| Crystal | Case | Functional | Remark | Maxwellian electron-impact ionization rate coefficient at Te = 2 eV [m³/s] | Maxwellian electron-impact ionization rate coefficient at Te = 3 eV [m³/s] | Maxwellian electron-impact ionization rate coefficient at Te = 5 eV [m³/s] | Maxwellian electron-impact ionization rate coefficient at Te = 10 eV [m³/s] |
|---|---|---|---|---|---|---|---|
| gaseous WOF2 | name: difluorooxotungsten | binary-encounter-Bethe (BEB) theory on G0W0 levels//ωB97X-D3(BJ) | not checked against measurements | 2.4e-16 | 1.7e-15 | 9.9e-15 | 5.1e-14 |
| gaseous SnHMe3 | name: hydridotrimethyltin | binary-encounter-Bethe (BEB) theory on G0W0 levels//ωB97X-D3(BJ) | not checked against measurements | 3.7e-16 | 3.2e-15 | 2.1e-14 | 1.1e-13 |
| gaseous OAc | name: the neutral radical of the acetato ligand | binary-encounter-Bethe (BEB) theory on G0W0 levels//ωB97X-D3(BJ) | not checked against measurements | 5.9e-17 | 6.9e-16 | 6e-15 | 4e-14 |
| gaseous Cu(thd)2 | name: bis(2,2,6,6-tetramethyl-3,5-heptanedionato)copper | binary-encounter-Bethe (BEB) theory on Hartree-Fock orbitals with an ωB97M-V threshold | not checked against measurements | 1e-15 | 8.6e-15 | 6.2e-14 | 3.6e-13 |
| gaseous GaCl(NH3) | name: amminechlorogallium | binary-encounter-Bethe (BEB) theory on G0W0 levels//ωB97X-D3(BJ) | not checked against measurements | 5.3e-16 | 3.6e-15 | 2e-14 | 8.7e-14 |
| gaseous Ir(C4H6) | name: (butadiene)iridium | binary-encounter-Bethe (BEB) theory on G0W0 levels//ωB97X-D3(BJ) | not checked against measurements | 2e-15 | 9.7e-15 | 4.3e-14 | 1.7e-13 |